DFT results

At the DFT-r2SCAN level, LuCaS2 [R-3m] shows a ρ(300 K) of 19.4 μΩ·cm. According to DFT-PBEsol, SrYAg2 [P4/mmm] (on the lattice of SrCaAg2) has a ρ(300 K) of 22.0 μΩ·cm. At the DFT-PBEsol level, CuRuBaGe2 [I-4m2] shows a ρ(300 K) of 43.8 μΩ·cm. According to DFT-r2SCAN, TaVCN [P31m] has a ρ(300 K) of 81.7 μΩ·cm. At the DFT-PBEsol level, MgSc2Si2 [P4/mbm] (using the Sc2AlSi2 cell parameters) shows a ρ(300 K) of 26.8 μΩ·cm. According to DFT-PBEsol, GaCu7 [Fm-3m] (using the Cu7Si cell parameters) has a ρ(300 K) of 3.4 μΩ·cm. According to DFT-r2SCAN, NiRu3Y2 [R-3m] (using the Sc2Ru3Ni cell parameters) has a ρ(300 K) of 27.3 μΩ·cm. At the DFT-PBEsol level, Ti2ScMgN [P4/mmm] shows a ρ(300 K) of 28.0 μΩ·cm. According to DFT-r2SCAN, SnAgLaSr [F-43m] (remark: doubtful) has a ρ(300 K) of 49.2 μΩ·cm. According to DFT-PBEsol, BaRhZn2 [R3m] has a ρ(300 K) of 41.0 μΩ·cm. At the DFT-r2SCAN level, ordered Sr0.5Ca0.5Cu [Amm2] shows a ρ(300 K) of 13.8 μΩ·cm. At the DFT-PBEsol level, D022 Ni3V [I4/mmm] shows a ρ(300 K) of 13.9 μΩ·cm. According to DFT-r2SCAN, Ta2TiSb [P42/mmc] (using the TiV2Sb cell parameters) has a ρ(300 K) of 61.2 μΩ·cm. According to DFT-PBEsol, TiMo2GaC2 [P63/mmc] has a ρ(300 K) of 43.4 μΩ·cm. According to DFT-r2SCAN, PdSrGe3 [I4mm] has a ρ(300 K) of 21.4 μΩ·cm. According to DFT-r2SCAN, V2HfTaN4 [Pmm2] has a ρ(300 K) of 51.6 μΩ·cm.